Calculated properties

Hf₃TaBi₂As₂ (space group P3m1)
functional: r2SCAN
bulk modulus: 118 GPa

Ba₅As₂OTe (space group P4/mmm), constrained to the Ba₅Sb₂OTe lattice
functional: PBEsol
bulk modulus: 28 GPa

CdHfN₂ (space group I4₁/amd)
functional: WC
bulk modulus: 192 GPa

GeGaSbSe (space group P3m1)
functional: rev-vdW-DF2
bulk modulus: 30 GPa

FeIr₂Ga₃ (space group P4/mmm), constrained to the FeCo₂Ga₃ lattice
functional: HSE06
bulk modulus: 367 GPa

Mn₂HfMoO₈ (space group Cmmm)
functional: PBEsol
bulk modulus: 235 GPa

CuSiP₂ (space group Ima2)
functional: MACE-MPA-0 (machine-learned potential)
bulk modulus: 90 GPa

Y₂Pt₃PdZn₂ (space group P3m1)
functional: PET-OMAD-S (machine-learned potential)
bulk modulus: 124 GPa

Ag₂Bi₂O₂SSe (space group P4mm)
functional: rev-vdW-DF2
bulk modulus: 81 GPa

In₂ScAlO₆ (space group C2/m)
functional: SevenNet-0+D3(BJ) (machine-learned potential)
bulk modulus: 174 GPa

CoAlF₆ (space group R-3)
functional: PET-OMat-S (machine-learned potential)
bulk modulus: 34 GPa

Ta₄Mo₃Ir (space group Pmmm)
functional: PBEsol
bulk modulus: 261 GPa

CaLa2O4 (space group Fd-3m)
functional: MACE-MPA-0+D3(BJ) (machine-learned potential)
bulk modulus: 90 GPa

InGaB2N4 (space group I-42m)
functional: PBEsol
bulk modulus: 239 GPa

Ga₇N₂P₃As₂ (space group R3m)
functional: PET-OMAD-S (machine-learned potential)
bulk modulus: 86 GPa

W₂RuCo₅ (space group Amm2)
functional: PET-OMat-S (machine-learned potential)
bulk modulus: 257 GPa

Sc₂CI₂ (space group P-3m1)
functional: r²SCAN+D3(BJ)
bulk modulus: 44 GPa

SrLi₂Au₂Al₂ (space group R-3m)
functional: PET-OMat-S (machine-learned potential)
bulk modulus: 42 GPa

CdIn₄Sb₄Se (space group R3m)
functional: PET-MAD-S 1.6 (machine-learned potential)
bulk modulus: 43 GPa

MoMg6 (space group Fm-3m)
functional: r2SCAN
bulk modulus: 53 GPa

ordered Cd₀.₄Hg₀.₂Zn₀.₄Te (space group R3m), ordered R3m structure with 30% unlike-atom pairs
functional: PET-OMat-S (machine-learned potential)
bulk modulus: 37 GPa

MgPt₈ (space group I4/mmm)
functional: MACE-MPA-0 (machine-learned potential)
bulk modulus: 221 GPa

Nb₅Mn₄Ni (space group P4/mmm)
functional: PET-OMat-S (machine-learned potential)
bulk modulus: 198 GPa

Zr3GaC (space group Pm-3m)
functional: PET-OMat-S (machine-learned potential)
bulk modulus: 137 GPa

Ba3Hf2S7 (space group I4/mmm)
functional: PET-OMat-S (machine-learned potential)
bulk modulus: 62 GPa

ordered Mg₀.₂₅Cd₀.₅Zn₀.₂₅S (space group P-42m)
functional: AM05
bulk modulus: 63 GPa

Ba₅Sn (space group P4/mmm)
functional: r2SCAN
bulk modulus: 11 GPa

Ti3Co4Pt (space group R-3m)
functional: PBEsol
bulk modulus: 219 GPa

SrB₂O₃F₂ (space group P31m)
functional: LDA
bulk modulus: 111 GPa

RhSbS (space group Pmn2₁)
functional: PET-MAD-S 1.6 (machine-learned potential)
bulk modulus: 123 GPa

Li₇Au₂ (space group P-31m)
functional: MACE-MPA-0 (machine-learned potential)
bulk modulus: 28 GPa

Y3Ru2Al (space group P4/mmm)
functional: PET-OMat-S (machine-learned potential)
bulk modulus: 84 GPa